TlNbOF4 (C2) by SevenNet-0 (machine-learned potential) → softest optical mode frequency at q = 0 (negative if unstable) 16.74 cm^-1
Sc3Ir2CoSn3 (P-62m), neutral Sc vacancy defect, 27-atom cell, from the pure elements by r2SCAN → formation energy E_f 4.0 eV